Simulation summary

r²SCAN gives Sn at the In position (SnIn) in InGa<sub>3</sub>N<sub>2</sub>As<sub>2</sub> [Cmm2, No. 35] (1 in 4) a N(E) within ~0.4 eV of E<sub>F</sub> of 0.088 states/eV per atom.
r²SCAN predicts that a neutral N interstitial (N<sub>i</sub>) in RuRhAl<sub>12</sub> [Amm2, No. 38] (28-atom cell) has a N(E) within ~0.4 eV of E<sub>F</sub> of 0.259 states/eV per atom.
r²SCAN gives La<sub>4</sub>Sn<sub>3</sub> [I-43d, No. 220] (remark: doubtful: the average over energy may be far from the value at the Fermi level itself, and can even change the other way) a N(E) within ~0.4 eV of E<sub>F</sub> of 0.506 states/eV per atom.
GGA-PBEsol predicts that Ta<sub>3</sub>NbIr<sub>5</sub> [Imm2, No. 44] has a N(E) within ~0.4 eV of E<sub>F</sub> of 0.654 states/eV per atom and an excess enthalpy over a mechanical mixture of I4/mmm Ta<sub>4</sub>Ir<sub>5</sub> and I4/mmm Nb<sub>4</sub>Ir<sub>5</sub> of -0.514 meV atom⁻¹.
r²SCAN+SOC gives Te substituting for Se (next to 2 Sc and 4 Y) in YScSe2 [P4/mmm] (1 in 16) a N(E) within ~0.4 eV of E<sub>F</sub> of 0.605 states/eV per atom.
GGA-PBEsol gives neutral antisite Y on the Mn sublattice in YMnSi [Pnma, no. 62] (24-atom supercell) a N(E) within ~0.4 eV of E<sub>F</sub> of 0.860 states/eV per atom, a spin polarisation near the Fermi level of -7.22 %, a total magnetic moment per cell of 3.693 Bohr magnetons and a highest spin magnetic moment among all atomic sites of 2.786 Bohr magnetons.
HISS predicts that La<sub>2</sub>Ir<sub>3</sub>AgSb<sub>4</sub> [C222, No. 21] has a N(E) within ~0.4 eV of E<sub>F</sub> of 0.327 states/eV per atom.
GGA-PBEsol predicts that a substitutional Al dopant (AlFe) in alpha-Fe (1 in 32) has a N(E) within ~0.4 eV of E<sub>F</sub> of 0.924 states/eV per atom, a spin polarisation near the Fermi level of 32.11 %, a total magnetic moment per cell of 64.22 Bohr magnetons and a highest spin magnetic moment among all atomic sites of 2.178 Bohr magnetons.